Calculated properties

Task: estimate the DFT-r2SCAN result for P substituting for Se in a sheet of MoSe2 (12.5% P) (remark: doubtful).
Answer: ionization energy 5.4 eV

Task: estimate the DFT-PBE result for Si₅C₃Ge₂(100) surface (space group #5) (15.3 Å thick) (remark: doubtful: it includes the strain energy of another functional's geometry).
Answer: surface energy 1.5 J/m2

Task: estimate the PBE+D4 result for the (101̄1) surface plane of Au-Ag compound Au₄Ag (space group #166) (5.0 Å thick).
Answer: theoretical band gap 0.0 eV

Q: What does DFT (LDA) give for Ga₂Al₂SbAs₃ (space group #35)?
A: The volume is 24 Å³/atom.